Simulation summary

r²SCAN predicts that Ag2SnF8 [C2/m, no. 12] has an electron occupation of the 2p subshell per fluorine atom of 5.6 and a fluorine 2p band centre (filled states only, valence band top at zero) of -3.19 eV.
r²SCAN predicts that BaPt6Ga4 [P-6m2, no. 187] has an electron occupation of the 4p subshell per gallium atom of 2.2 and a centroid of the occupied Ga 4p PDOS (EF = 0) of -4.31 eV.
r²SCAN predicts that Cs2AgScF6 [Fm-3m, no. 225] has an electron occupation of the 5p subshell per cesium atom of 5.9, a cesium 5p band centre (filled states only, valence band top at zero) of -6.47 eV, an electron occupation of the 4d subshell per silver atom of 10, a silver 4d band centre (filled states only, valence band top at zero) of -0.64 eV, an electron occupation of the 3d subshell per scandium atom of 1.1 and a scandium 3d band centre (filled states only, valence band top at zero) of -3.95 eV.
r²SCAN gives LaCr2Si2C [P4/mmm] an electron occupation of the 5d subshell per lanthanum atom of 2.3, an electron occupation of the 4f subshell per lanthanum atom of 0.2, a centroid of the occupied La 4f PDOS (EF = 0) of -2.11 eV, an electron occupation of the 3d subshell per chromium atom of 5.1, a centroid of the occupied Cr 3d PDOS (EF = 0) of -2.63 eV and an electron occupation of the 3p subshell per silicon atom of 2.8.
r²SCAN predicts that Ba2Ni7P4 [Pmn21] has an electron occupation of the 5p subshell per barium atom of 6.0, a centroid of the occupied Ba 5p PDOS (EF = 0) of -13.51 eV, an electron occupation of the 3d subshell per nickel atom of 8.9, a centroid of the occupied Ni 3d PDOS (EF = 0) of -2.18 eV, an electron occupation of the 3p subshell per phosphorus atom of 4.1 and a centroid of the occupied P 3p PDOS (EF = 0) of -4.62 eV.
r²SCAN predicts that Zr3Ti2Al4 [C2/m] has an electron occupation of the 4d subshell per zirconium atom of 3.2, a centroid of the occupied Zr 4d PDOS (EF = 0) of -1.71 eV, an electron occupation of the 3d subshell per titanium atom of 2.9, a centroid of the occupied Ti 3d PDOS (EF = 0) of -1.20 eV, an electron occupation of the 3p subshell per aluminum atom of 2.4 and a centroid of the occupied Al 3p PDOS (EF = 0) of -2.50 eV.
r²SCAN predicts that Sc6CP2S3 [C2/m] has an electron occupation of the 3p subshell per sulfur atom of 4.8 and a centroid of the occupied S 3p PDOS (EF = 0) of -4.93 eV.
r2SCAN+rVV10 gives BiOF [Pnma, no. 62] an electron occupation of the 6s subshell per bismuth atom of 1.8, a bismuth 6s band centre (filled states only, valence band top at zero) of -7.97 eV, an electron occupation of the 6p subshell per bismuth atom of 1.2, a bismuth 6p band centre (filled states only, valence band top at zero) of -3.76 eV, an electron occupation of the 2p subshell per oxygen atom of 5.0 and an oxygen 2p band centre (filled states only, valence band top at zero) of -2.37 eV.
r²SCAN gives KZn4(BO3)3 [P2/c, no. 13] an electron occupation of the 3p subshell per potassium atom of 6.0, a potassium 3p band centre (filled states only, valence band top at zero) of -11.94 eV, an electron occupation of the 3d subshell per zinc atom of 9.9, a zinc 3d band centre (filled states only, valence band top at zero) of -4.37 eV, an electron occupation of the 2p subshell per boron atom of 1.0 and a boron 2p band centre (filled states only, valence band top at zero) of -4.74 eV.
r²SCAN gives MoPd2Zn [P4/mmm] an electron occupation of the 4d subshell per molybdenum atom of 5.2, a centroid of the occupied Mo 4d PDOS (EF = 0) of -2.60 eV, an electron occupation of the 4d subshell per palladium atom of 9.3, a centroid of the occupied Pd 4d PDOS (EF = 0) of -3.60 eV, an electron occupation of the 3d subshell per zinc atom of 10 and a centroid of the occupied Zn 3d PDOS (EF = 0) of -7.56 eV.
r2SCAN+U predicts that CaV2(HPO4)(PO4)2 [P2_1/c, no. 14] has an electron occupation of the 2p subshell per oxygen atom of 5.1 and an oxygen 2p band centre (filled states only, valence band top at zero) of -4.53 eV.
r²SCAN gives Co2NiCu [P4mm, no. 99] an electron occupation of the 3d subshell per cobalt atom of 7.7, a centroid of the occupied Co 3d PDOS (EF = 0) of -2.89 eV, an electron occupation of the 3d subshell per nickel atom of 8.9, a centroid of the occupied Ni 3d PDOS (EF = 0) of -2.08 eV, an electron occupation of the 3d subshell per copper atom of 9.7 and a centroid of the occupied Cu 3d PDOS (EF = 0) of -3.10 eV.
r2SCAN+rVV10 gives C14H10N4O6S [P-1] an electron occupation of the 2p subshell per nitrogen atom of 2.1, a nitrogen 2p band centre (filled states only, valence band top at zero) of -7.37 eV, an electron occupation of the 3p subshell per sulfur atom of 3.8 and a sulfur 3p band centre (filled states only, valence band top at zero) of -3.23 eV.
r²SCAN predicts that Sc2CS [R-3m, no. 166] has an electron occupation of the 3d subshell per scandium atom of 1.7, an electron occupation of the 2p subshell per carbon atom of 3.5, a centroid of the occupied C 2p PDOS (EF = 0) of -1.55 eV, an electron occupation of the 3p subshell per sulfur atom of 4.8 and a centroid of the occupied S 3p PDOS (EF = 0) of -3.86 eV.
r²SCAN gives Ca2Mg3Ga [R-3m] an electron occupation of the 4s subshell per gallium atom of 1.7, a centroid of the occupied Ga 4s PDOS (EF = 0) of -5.90 eV, an electron occupation of the 4p subshell per gallium atom of 3.5 and a centroid of the occupied Ga 4p PDOS (EF = 0) of -1.93 eV.
r²SCAN predicts that Ca2Mg3Pt2Sn [Cm, no. 8] has an electron occupation of the 5d subshell per platinum atom of 9.4, a centroid of the occupied Pt 5d PDOS (EF = 0) of -3.28 eV, an electron occupation of the 5s subshell per tin atom of 1.7, a centroid of the occupied Sn 5s PDOS (EF = 0) of -7.52 eV, an electron occupation of the 5p subshell per tin atom of 3.6 and a centroid of the occupied Sn 5p PDOS (EF = 0) of -2.75 eV.
r2SCAN+rVV10 predicts that Sn6TeSe5 [C2/m, no. 12] has an electron occupation of the 5s subshell per tin atom of 1.9, a centroid of the occupied Sn 5s PDOS (EF = 0) of -6.50 eV, an electron occupation of the 5p subshell per tin atom of 1.8, an electron occupation of the 5s subshell per tellurium atom of 1.7, a centroid of the occupied Te 5s PDOS (EF = 0) of -11.93 eV and an electron occupation of the 5p subshell per tellurium atom of 4.3.
r²SCAN gives AcMg2VN4 [Pmn2_1, no. 31] an electron occupation of the 6d subshell per actinium atom of 1.6, an actinium 6d band centre (filled states only, valence band top at zero) of -2.55 eV, an electron occupation of the 5f subshell per actinium atom of 0.5, an actinium 5f band centre (filled states only, valence band top at zero) of -2.11 eV, an electron occupation of the 3d subshell per vanadium atom of 3.2 and a vanadium 3d band centre (filled states only, valence band top at zero) of -2.74 eV.
r²SCAN predicts that Au5AlSn4 [P-1, no. 2] has an electron occupation of the 5d subshell per gold atom of 9.6, a centroid of the occupied Au 5d PDOS (EF = 0) of -5.05 eV, an electron occupation of the 3p subshell per aluminum atom of 2.1, a centroid of the occupied Al 3p PDOS (EF = 0) of -4.17 eV, an electron occupation of the 5s subshell per tin atom of 1.7 and a centroid of the occupied Sn 5s PDOS (EF = 0) of -6.97 eV.
r²SCAN gives double perovskite Cs2KAgF6 an electron occupation of the 2p subshell per fluorine atom of 5.7 and a fluorine 2p band centre (filled states only, valence band top at zero) of -2.08 eV.
r²SCAN gives Sc5CuIn4 [P4/mmm, no. 123] an electron occupation of the 3d subshell per scandium atom of 1.9, a centroid of the occupied Sc 3d PDOS (EF = 0) of -1.64 eV, an electron occupation of the 3d subshell per copper atom of 9.7, a centroid of the occupied Cu 3d PDOS (EF = 0) of -3.49 eV, an electron occupation of the 5s subshell per indium atom of 1.2 and a centroid of the occupied In 5s PDOS (EF = 0) of -5.95 eV.
r²SCAN predicts that Na2Zn3F8 [C2/m, no. 12] has an electron occupation of the 3d subshell per zinc atom of 10, a zinc 3d band centre (filled states only, valence band top at zero) of -2.85 eV, an electron occupation of the 2p subshell per fluorine atom of 5.8 and a fluorine 2p band centre (filled states only, valence band top at zero) of -2.44 eV.
r²SCAN gives Ho3SbO3 [C2/m, no. 12] an electron occupation of the 2p subshell per oxygen atom of 4.9 and an oxygen 2p band centre (filled states only, valence band top at zero) of -5.71 eV.
r2SCAN+rVV10 predicts that TlLaIn2Cl6 [R3, no. 146] has an electron occupation of the 5s subshell per indium atom of 1.9, an indium 5s band centre (filled states only, valence band top at zero) of -1.96 eV, an electron occupation of the 5p subshell per indium atom of 0.8, an electron occupation of the 3p subshell per chlorine atom of 5.4 and a chlorine 3p band centre (filled states only, valence band top at zero) of -2.59 eV.